Simulation summary

With B3LYP-D4/C-PCM with no outer waters, we obtain for [AuBr4]⁻ in aqueous solution (square-planar coordination, spin singlet) a bond length from Au to Br of 2.490 Å.